With hybrid DFT (HSE06), we obtain for HgLa2O2 (#139) a theoretical Eg of 0.00 eV. With hybrid DFT (HSE06), we obtain for AgThCsPo3 (#63) a theoretical Eg of 1.48 eV.